Computed values

formula; case; method; result
polar orthorhombic (Pca21) Hf0.5Zr0.5O2 with uncompensated vacancies on 1.56% of the O sites; clamped to the polar phase's (111) plane at +2% biaxial strain, in its own lowest orientation, one quasi-random Hf16Zr16O63 cell; r²SCAN+rVV10; "mean Bader charge of Hf 2.73 e; mean Bader charge of Zr 2.62 e; mean Bader charge of O -1.36 e"
antipolar orthorhombic (Pbca) Hf0.5Zr0.5O2 with Se on 3.12% of the anion sites; relaxed lattice parameters and positions (zero stress), one Hf₁₆Zr₁₆O₆₂Se₂ SQS, no configurational averaging; r²SCAN+rVV10; "mean Bader charge of Hf 2.71 e; mean Bader charge of Zr 2.67 e; mean Bader charge of O -1.35 e; mean Bader charge of Se -1.03 e"